Computed values

BaGd2CuO5 (Pnma)
functional: r2SCAN
calculated band gap: 1.53 eV

NaSi3BO8 (P-1)
functional: PBE+D3
bulk modulus: 74 GPa
experimental value: bulk modulus 69 GPa (reedmergnerite, single crystal, high-pressure X-ray diffraction)